Computed values

Within r²SCAN, Fe5Ir3 (space group P4/mmm) is found to have a largest atomic moment of 3.29 μB, a magnetisation of 2.05 T, a size of the spin polarisation at Fermi level of 33 % and a lead of parallel spins over the best other order of 41 meV per magnetic atom.
low-temperature Ru₂Ge₃ was studied in r²SCAN, where its bulk modulus equals 185 GPa.
the magnesium titanium oxide Mg₃Ti₂O₇ (space group Cmc2₁) was studied in r²SCAN, where its lattice thermal conductivity in its best direction at 300 K by the Boltzmann equation in r2SCAN equals 4.04 W/(m K).
Within PBEsol, the holmium erbium sulfide Ho₆ErS₈ (space group Fm3̄m) is found to have a shear modulus of 57 GPa and a Young's modulus of 142 GPa.
The (001) surface of calcium tin oxide CaSn₂O₄ (space group Imma) was studied in r²SCAN, where its surface energy equals 0.77 J/m².
Within PBEsol, the molybdenum silicide Mo₃Si₄ (space group I4/mmm) is found to have a phonon-limited resistivity at 300 K along the best direction of 36.93 μΩ cm, a ratio of the highest to the lowest resistivity by direction of 1.02, a phonon-limited resistivity at 77 K by Ziman's formula of 3.22 μΩ cm, a rise of the phonon-limited resistivity with temperature at 300 K of 0.405 % per K, a Drude lifetime of the electrons at 300 K of 25.6 fs and a plasma energy in PBEsol of 2.27 eV.
Within r²SCAN, Y10Ge3Bi3 (space group P-62m) is found to have a shear modulus of 43 GPa and a Young's modulus of 106 GPa.
Within r²SCAN, the sodium copper oxide Na₂CuO₂ (space group Cmc2₁) is found to have a shear modulus of 28 GPa and a Young's modulus of 74 GPa.
MnMgO₃ ilmenite was studied in HSE06 (remark: without scattering by spins), where its lattice thermal conductivity along a at 300 K by the Boltzmann equation in HSE06 equals 23.51 W/(m K), its lattice thermal conductivity along b at 300 K by the Boltzmann equation in HSE06 equals 23.51 W/(m K), its lattice thermal conductivity along c at 300 K by the Boltzmann equation in HSE06 equals 16.74 W/(m K), its mean lattice thermal conductivity with one isotope of each element at 300 K by the Boltzmann equation in HSE06 equals 21.53 W/(m K) and its lattice thermal conductivity in its best direction at 300 K by the Boltzmann equation in HSE06 equals 23.51 W/(m K).
Within r²SCAN, the barium titanium oxide Ba₃TiO₅ (space group I4/mcm) is found to have a density of 5.64 g/cm³, an energy above competing phases of -7 meV/atom and a cohesive energy of 5.95 eV/atom.
Within r2SCAN, intrinsic part, bands filled at 300 K, Sb₃OS₃ (space group P6₃/m) is found to have a spin Hall conductivity in r2SCAN of 61 ħ/e S/cm.
Within r²SCAN, the (210) surface of alpha-sodium monouranate is found to have a surface energy of 0.58 J/m².